Computed values

Within r2SCAN+rVV10, the reaction Si-O + HF → Si-F + H-O of one molecule with one Si-O bond in low-density non-crystalline SiO2 (one site picked for a low-lying product, d(Si–O) = 1.63 Å, ∠Si–O–Si = 160°, attacked Si bound to 4 O, leaving O to 2 Si) (remark: the glass is a bond-switching model) is found to have a ΔE_ZPE (free gas + empty glass → pre-reactive complex) of 0.07 eV, a change in zero-point energy from the isolated gas molecule and empty glass to the transition state of -0.01 eV and a reaction-energy zero-point correction ΔZPE (free gas and pristine glass as reference) of 0.12 eV.
Within r2SCAN+rVV10, the reaction Si-C + NH3 → Si-NH2 + H-C of one molecule with one Si-C bond in hydrogenated amorphous silicon carbon nitride (SiCN:H) with 39 at.% H (model composition Si36N22C28H54) (for one 1.92 Å Si–C bond selected for low transition-state energy, attacked Si coordinated by 2 N and 2 C, leaving C by 1 H and 3 Si, at 93°, 102° and 146° to the breaking bond) (remark: the glass is a bond-switching model) is found to have a ΔE_ZPE (free gas + empty glass → pre-reactive complex) of 0.03 eV, a change in zero-point energy from the isolated gas molecule and empty glass to the transition state of -0.01 eV and a reaction-energy zero-point correction ΔZPE (free gas and pristine glass as reference) of 0.12 eV.
Within r2SCAN+rVV10, the reaction Si-CH3 + HCl → Si-Cl + CH4 of one molecule with one Si-CH3 bond in porous organosilicate glass (SiCOH) with two methyl groups to three Si (modelled as Si27C18O45H54) (at one 1.84 Å bond picked as typical, with the attacked Si bonded to 3 O and 1 C, and the leaving C to 3 H and 1 Si at angles of 111°, 111° and 112° to the bond) (remark: the glass is a bond-switching model) is found to have a ΔE_ZPE (free gas + empty glass → pre-reactive complex) of 0.06 eV, a change in zero-point energy from the isolated gas molecule and empty glass to the transition state of 0.06 eV and a ZPE-corrected minus uncorrected reaction energy (relative to the free gas and the empty glass, by-product released to the gas phase) of 0.08 eV.
The reaction Si-C + HF → Si-F + H-C of one molecule with one Si-C bond in amorphous SiBCN with 8% H (modelled as Si28B24N54C8H10) (at one 1.82 Å bond picked for a low transition state, with the attacked Si bonded to 3 N and 1 C, and the leaving C to 1 B and 2 Si at angles of 106° and 133° to the bond) was studied in r2SCAN+rVV10 (remark: the glass is a bond-switching model; other bonds change too; this glass's gap and easiest reactions may be those of defects; counted from a lower form of the glass), where its ΔE_ZPE (free gas + empty glass → pre-reactive complex) equals 0.04 eV.
The reaction Si-O + H2O → Si-OH + H-O of one molecule with one Si-O bond in MgSiO3 glass (for cleavage of an individual 1.55 Å Si–O bond chosen for a low-lying transition state, target Si bearing 4 O, departing O shared by 1 Si and 1 Mg, bridging angle 151°) was studied in r2SCAN+rVV10 (remark: a learned potential made the glass; other bonds change too), where its ΔE_ZPE (free gas + empty glass → pre-reactive complex) equals 0.12 eV.
The reaction Si-C + HF → Si-F + H-C of one molecule with one Si-C bond in a-SiOCN (11 at.% H, Si40O40N18C10H14 supercell) (at a representative 1.86 Å Si–C bond, attacked Si coordinated by 2 O, 1 N and 1 C, leaving C by 2 H and 2 Si at 109°, 110° and 112° to the bond) was studied in r2SCAN+rVV10 (remark: the glass is a bond-switching model), where its ΔE_ZPE (free gas + empty glass → pre-reactive complex) equals 0.09 eV, its change in zero-point energy from the isolated gas molecule and empty glass to the transition state equals -0.02 eV and its reaction-energy zero-point correction ΔZPE (free gas and pristine glass as reference) equals 0.14 eV.
The reaction P=O + HF → P(F)-OH of one molecule with one P=O bond in BPSG (Si28B6P4O75 model, Si:B:P = 14:3:2) (at one 1.45 Å bond picked as typical, with the attacked P bonded to O at 1.45, O at 1.57, O at 1.57 and O at 1.58 Å, and the double bond's O to P at 1.45 Å, the 1st of 2 such) was studied in r2SCAN+rVV10 (remark: the glass is a bond-switching model), where its ΔE_ZPE (free gas + empty glass → pre-reactive complex) equals 0.08 eV, its change in zero-point energy from the isolated gas molecule and empty glass to the transition state equals 0.04 eV and its reaction-energy zero-point correction ΔZPE (free gas and pristine glass as reference) equals 0.13 eV.
Within r2SCAN+rVV10, the reaction Hf-O + H2 → Hf-H + H-O of one molecule with one Hf-O bond in HfSiO4 glass (attack on the Hf of an HfO5 unit at one 2.1 Å bond chosen for a low saddle point, leaving O shared by 3 Hf at 97° and 108° to that bond) (remark: a learned potential made the glass) is found to have a ΔE_ZPE (free gas + empty glass → pre-reactive complex) of 0.12 eV.
Within r2SCAN+rVV10, the reaction Si-O + H2 → Si-H + H-O of one molecule with one Si-O bond in fluorosilicate glass (SiOF) with 7% F (modelled as Si36F8O68) (at one 1.62 Å bond picked as typical, with the attacked Si bonded to 4 O, and the leaving O to 2 Si at an angle of 150° to the bond) (remark: the glass is a bond-switching model) is found to have a ΔE_ZPE (free gas + empty glass → pre-reactive complex) of 0.03 eV, a change in zero-point energy from the isolated gas molecule and empty glass to the transition state of 0.13 eV and a reaction-energy zero-point correction ΔZPE (free gas and pristine glass as reference) of 0.26 eV.
The reaction Si-N + HF → Si-F + H-N of one molecule with one Si-N bond in hydrogenated amorphous silicon carbon nitride (SiCN:H) with 21 at.% H (model composition Si46N32C26H28) (cleavage of one typical 1.73 Å bond between the attacked Si (bonded to 2 N, 2 C) and N (bonded to 3 Si, at 121° and 122° to the cleaved bond)) was studied in r2SCAN+rVV10 (remark: the glass is a bond-switching model; this glass's gap and easiest reactions may be those of defects), where its ΔE_ZPE (free gas + empty glass → pre-reactive complex) equals 0.03 eV.
The reaction Si-O + H2 → Si-H + H-O of one molecule with one Si-O bond in Si22C22O33H66 model of organosilicate glass (SiCOH) with a methyl-to-silicon ratio of 1 (for one representative 1.63 Å Si–O bond, attacked Si coordinated by 3 O and 1 C, leaving O by 2 Si, Si–O–Si angle 133°) was studied in r2SCAN+rVV10 (remark: the glass is a bond-switching model), where its ΔE_ZPE (free gas + empty glass → pre-reactive complex) equals 0.07 eV, its change in zero-point energy from the isolated gas molecule and empty glass to the transition state equals 0.11 eV and its reaction-energy zero-point correction ΔZPE (free gas and pristine glass as reference) equals 0.24 eV.
Within r2SCAN+rVV10, the reaction Si-C + NH3 → Si-NH2 + H-C of one molecule with one Si-C bond in amorphous SiC:H with a hydrogen content of 42 at.% (simulation cell Si40C44H60) (at one 1.91 Å bond picked for a low transition state and for a low product, with the attacked Si bonded to 1 H and 3 C, and the leaving C to 1 H and 3 Si at angles of 101°, 103° and 131° to the bond) (remark: the glass is a bond-switching model) is found to have a ΔE_ZPE (free gas + empty glass → pre-reactive complex) of 0.09 eV, a change in zero-point energy from the isolated gas molecule and empty glass to the transition state of 0.09 eV and a reaction-energy zero-point correction ΔZPE (free gas and pristine glass as reference) of 0.09 eV.
The reaction Si-H + CH3OH → Si-OCH3 + H2 of one molecule with one Si-H bond in hydrogenated amorphous silicon nitride (SiN:H) with 20% H (modelled as Si44N62H26) (at one 1.48 Å bond picked as typical, with the attacked Si bonded to 1 H and 3 N, and the leaving H to 1 Si) was studied in r2SCAN+rVV10 (remark: the glass is a bond-switching model), where its ΔE_ZPE (free gas + empty glass → pre-reactive complex) equals 0.11 eV, its change in zero-point energy from the isolated gas molecule and empty glass to the transition state equals -0.03 eV and its ZPE-corrected minus uncorrected reaction energy (relative to the free gas and the empty glass, by-product released to the gas phase) equals -0.16 eV.
Within r2SCAN+rVV10, the reaction Si-C + NH3 → Si-NH2 + H-C of one molecule with one Si-C bond in Si42C10O64 model of amorphous silicon oxycarbide containing 9 at.% carbon and no hydrogen (at a representative 1.97 Å Si–C bond, with the attacked Si coordinated by 3 O and 1 C, and the leaving C by 4 Si at 100°, 110° and 111° to that bond) (remark: the glass is a bond-switching model; other bonds change too) is found to have a ΔE_ZPE (free gas + empty glass → pre-reactive complex) of 0.19 eV and a reaction-energy zero-point correction ΔZPE (free gas and pristine glass as reference) of 0.18 eV.
Within r2SCAN+rVV10, the reaction Hf-O + CH3OH → Hf-OCH3 + H-O of one molecule with one Hf-O bond in amorphous HfO2 (at one 2.17 Å bond picked as typical, with the attacked Hf bonded to 7 O, and the leaving O to 4 Hf at angles of 101°, 106° and 130° to the bond) (remark: a learned potential made the glass; other bonds change too) is found to have a ΔE_ZPE (free gas + empty glass → pre-reactive complex) of 0.17 eV.
The reaction Si-O + HF → Si-F + H-O of one molecule with one Si-O bond in methyl-terminated OSG (SiCOH) with Me/Si ≈ 0.33 (Si30C10O55H30 cell) (for one representative 1.6 Å Si–O bond, attacked Si coordinated by 4 O, leaving O by 2 Si, Si–O–Si angle 164°) was studied in r2SCAN+rVV10 (remark: the glass is a bond-switching model), where its ΔE_ZPE (free gas + empty glass → pre-reactive complex) equals 0.08 eV and its reaction-energy zero-point correction ΔZPE (free gas and pristine glass as reference) equals 0.11 eV.
The reaction Zn-O + H2O → Zn-OH + H-O of one molecule with one Zn-O bond in InGaZnO4 glass (for one 1.97 Å Zn–O bond chosen for a low-energy transition state, attacked Zn bonded to 4 O, leaving O bonded to 2 Zn and 2 In at 84°, 113° and 166° to that bond) was studied in r2SCAN+rVV10 (remark: a learned potential made the glass; other bonds change too), where its ΔE_ZPE (free gas + empty glass → pre-reactive complex) equals 0.12 eV.
The reaction Si-O + HBr → Si-Br + H-O of one molecule with one Si-O bond in Si32P4O74 model of phosphosilicate glass with one phosphorus atom per eight silicon atoms (for one representative 1.61 Å Si–O bond, attacked Si coordinated by 4 O, leaving O by 2 Si, Si–O–Si angle 162°) was studied in r2SCAN+rVV10 (remark: the glass is a bond-switching model), where its ΔE_ZPE (free gas + empty glass → pre-reactive complex) equals 0.04 eV.
The reaction B-O + HF → B-F + H-O of one molecule with one B-O bond in borosilicate glass (Si30B8O72 model, Si:B = 15:4) (one typical site, d(B–O) = 1.36 Å, ∠B–O–Si = 125°, attacked B coordination 3 O, leaving O coordination 1 B + 1 Si) was studied in r2SCAN+rVV10 (remark: the glass is a bond-switching model), where its ΔE_ZPE (free gas + empty glass → pre-reactive complex) equals 0.07 eV.
Within r2SCAN+rVV10, the reaction Si-C + H2 → Si-H + H-C of one molecule with one Si-C bond in carbon-bridged OSG (SiCOH) with bridging CH2:O = 1:3 (model Si32C16O48H32) (for one 1.86 Å Si–C bond selected for low transition-state energy, attacked Si coordinated by 1 O and 3 C, leaving C by 2 H and 2 Si, at 99°, 107° and 132° to the breaking bond) (remark: the glass is a bond-switching model) is found to have a ΔE_ZPE (free gas + empty glass → pre-reactive complex) of 0.10 eV and a reaction-energy zero-point correction ΔZPE (free gas and pristine glass as reference) of 0.27 eV.
Within r2SCAN+rVV10, the reaction Si-O + H2O → Si-OH + H-O of one molecule with one Si-O bond in Al2SiO5 glass (for cleavage of an individual 1.57 Å Si–O bond chosen for a low-lying transition state, target Si bearing 4 O, departing O shared by 1 Si and 1 Al, bridging angle 147°) (remark: a learned potential made the glass; other bonds change too) is found to have a ΔE_ZPE (free gas + empty glass → pre-reactive complex) of 0.13 eV.